Calculated properties

Calculations on SnGe2SeTe2 (P3m1) with LDA (remark: without LO-TO splitting) yield a highest phonon wavenumber at q = 0 (without LO–TO splitting) of 182 cm-1.
Calculations on Cd2AsCl (R3m) with PET-OMat-S (machine-learned potential) (remark: without LO-TO splitting) yield a highest phonon wavenumber at q = 0 (without LO–TO splitting) of 202 cm-1.
With MACE-MPA-0 (machine-learned potential), we obtain for CoNiGeSi (Pmc21) (remark: without LO-TO splitting) a highest phonon wavenumber at q = 0 (without LO–TO splitting) of 344 cm-1.
Calculations on ordered Ga0.4Al0.6As0.8Sb0.2 (R3m) with PBEsol (remark: without LO-TO splitting) yield a highest phonon wavenumber at q = 0 (without LO–TO splitting) of 368 cm-1.
With PET-OMat-S+D3(BJ) (machine-learned potential), we obtain for TiSn2S6 (C2/m) (remark: without LO-TO splitting) a highest phonon wavenumber at q = 0 (without LO–TO splitting) of 348 cm-1.
Calculations on HfTiNbN3 (I4mm) with MACE-MPA-0 (machine-learned potential) (remark: without LO-TO splitting) yield a highest phonon wavenumber at q = 0 (without LO–TO splitting) of 564 cm-1.
Calculations on IrCoGeSi (P21) with PET-OMat-S (machine-learned potential) (remark: without LO-TO splitting) yield a highest phonon wavenumber at q = 0 (without LO–TO splitting) of 417 cm-1.
Calculations on ordered SnSe0.25S1.75 (P3m1) with PBE+D3 (remark: without LO-TO splitting) yield a highest phonon wavenumber at q = 0 (without LO–TO splitting) of 321 cm-1.
Calculations on MnFeNi2 (I-4m2) with MEAM (force field) (remark: not the ground state; without LO-TO splitting) yield a highest phonon wavenumber at q = 0 (without LO–TO splitting) of 267 cm-1.
Calculations on MgGeN2 (P3m1) with PET-OMat-S (machine-learned potential) (remark: without LO-TO splitting) yield a highest phonon wavenumber at q = 0 (without LO–TO splitting) of 788 cm-1.
Calculations on VSiC2 (R3m) with PBEsol (remark: without LO-TO splitting) yield a highest phonon wavenumber at q = 0 (without LO–TO splitting) of 770 cm-1.
With SevenNet-l3i5 (machine-learned potential), we obtain for NbVC (P3m1) (remark: without LO-TO splitting) a highest phonon wavenumber at q = 0 (without LO–TO splitting) of 612 cm-1.
Calculations on AgCu2Sn (P-6m2) with LDA (remark: without LO-TO splitting) yield a highest phonon wavenumber at q = 0 (without LO–TO splitting) of 278 cm-1.
Calculations on TiTaNbC3 (I4mm) with PET-MAD-S 1.6 (machine-learned potential) (remark: without LO-TO splitting) yield a highest phonon wavenumber at q = 0 (without LO–TO splitting) of 655 cm-1.
Calculations on InGaNAs (P3m1) with PBE (remark: without LO-TO splitting) yield a highest phonon wavenumber at q = 0 (without LO–TO splitting) of 468 cm-1.
With PBE, we obtain for TaMoN2 (P-3m1) (remark: without LO-TO splitting) a highest phonon wavenumber at q = 0 (without LO–TO splitting) of 569 cm-1.
Calculations on ordered HgS0.5Se0.5 (P3m1) with SevenNet-l3i5 (machine-learned potential) (remark: without LO-TO splitting) yield a highest phonon wavenumber at q = 0 (without LO–TO splitting) of 226 cm-1.
With PBEsol, we obtain for RuNiAl2 (P4/mmm) (remark: without LO-TO splitting) a highest phonon wavenumber at q = 0 (without LO–TO splitting) of 386 cm-1.
Calculations on Cd2HgSeTe2 (P3m1) with PET-OMat-S+D3(BJ) (machine-learned potential) (remark: without LO-TO splitting) yield a highest phonon wavenumber at q = 0 (without LO–TO splitting) of 179 cm-1.
Calculations on ScZrGa2Ge2 (Amm2) with PBEsol (remark: without LO-TO splitting) yield a highest phonon wavenumber at q = 0 (without LO–TO splitting) of 281 cm-1.
Calculations on HgZnSSe (R3m) with PBEsol (remark: without LO-TO splitting) yield a highest phonon wavenumber at q = 0 (without LO–TO splitting) of 297 cm-1.
With PET-OMat-S (machine-learned potential), we obtain for SrCdSnH2 (P3m1) (remark: without LO-TO splitting) a highest phonon wavenumber at q = 0 (without LO–TO splitting) of 1301 cm-1.
Calculations on TlGaSSe (P3m1) with PBE+D3(BJ) (remark: without LO-TO splitting) yield a highest phonon wavenumber at q = 0 (without LO–TO splitting) of 284 cm-1.
With EAM (force field), we obtain for CoCuAl2 (Pmn21) (remark: doubtful: it relaxed to a cell whose proportions differ from the given one's by over 8%; without LO-TO splitting) a highest phonon wavenumber at q = 0 (without LO–TO splitting) of 319 cm-1.
Calculations on ordered In0.4Al0.6As0.8Sb0.2 (R3m) with PBEsol (remark: without LO-TO splitting) yield a highest phonon wavenumber at q = 0 (without LO–TO splitting) of 365 cm-1.
With MACE-MPA-0 (machine-learned potential), we obtain for ordered NbAs1.5P0.5 (C2/m) (remark: without LO-TO splitting) a highest phonon wavenumber at q = 0 (without LO–TO splitting) of 307 cm-1.
With PET-OMat-S (machine-learned potential), we obtain for ordered AlAs0.5Sb0.5 (R3m) (remark: without LO-TO splitting) a highest phonon wavenumber at q = 0 (without LO–TO splitting) of 349 cm-1.
Calculations on TiAlC2 (R-3m) with PBE (remark: without LO-TO splitting) yield a highest phonon wavenumber at q = 0 (without LO–TO splitting) of 675 cm-1.
With WC, we obtain for LiAg2Br3 (Cmmm) (remark: without LO-TO splitting) a highest phonon wavenumber at q = 0 (without LO–TO splitting) of 215 cm-1.
Calculations on NbSiC2 (P63mc) with SevenNet-l3i5 (machine-learned potential) (remark: without LO-TO splitting) yield a highest phonon wavenumber at q = 0 (without LO–TO splitting) of 718 cm-1.
With EAM (force field), we obtain for FePtNi (P3m1) (remark: without LO-TO splitting) a highest phonon wavenumber at q = 0 (without LO–TO splitting) of 275 cm-1.
With MACE-MPA-0 (machine-learned potential), we obtain for IrPtGe2 (Pmn21) (remark: without LO-TO splitting) a highest phonon wavenumber at q = 0 (without LO–TO splitting) of 243 cm-1.